Calculations on a Si atom (bonded to 4 C at 1.85 to 1.96 Å; 3.0 Å from the defect's centre; 5.3 Å into the 4H-SiC from the other interface) at interstitial H (charge +1; 7.3 Å into the 4H-SiC from the interface) in a stack of nitrided SiO2 on 4H-SiC(11-20) with r2SCAN ΔSCF on HSE06 geometries (remark: atoms' shifts narrowly missed their lab check; one small model of the interface; the frozen core made Si's shifts 12% too large in test molecules) yield a Si 2p core-level shift relative to the same atom in the defect-free structure of 1.04 eV.